r²SCAN molecular dynamics gives the recoil ejection of SiF2 from the surface of initially bare Si(100), with buckled dimers (p(2×2)), then modified (added F: 10.2 per nm²) (kick along the outward normal to the group SiF2 as a whole, which has 2 Si-Si bonds to the surface and whose Si lies 1.49 Å below the highest atom, 1.18 nm² cell at 0 K, one trajectory after a recoil of 5.413 eV) a magnetic moment within the SiF2's atomic spheres (at 14.33 fs) of 0.00 μB, a magnetic moment within the SiF2's atomic spheres (at 28.68 fs) of 0.00 μB, a magnetic moment within the SiF2's atomic spheres (at 48.59 fs) of 0.00 μB, a magnetic moment within the SiF2's atomic spheres (at 87.82 fs) of 0.20 μB, a magnetic moment within the SiF2's atomic spheres (at 149.93 fs) of 0.00 μB and a magnetic moment within the SiF2's atomic spheres (at 198.97 fs) of 0.00 μB.